First-principles data

Calculations on BaCoSO [Cmcm, no. 63] (+2.25% uniaxial strain parallel to [010]) with WC yield a net moment of 0.72 μB/atom.

With DFT (PBE), we obtain for Ti2ZnN2 [P4mm, no. 99] (at 10 GPa) a volume of 13.9 Å³/atom.